First-principles data

Within r2SCAN+rVV10, a Na interstitial in alpha-germanium(II) selenide (remark: this charge state isn't settled) is found to have a minimum Na–Se interatomic distance in charge state +1 of 2.61 Å.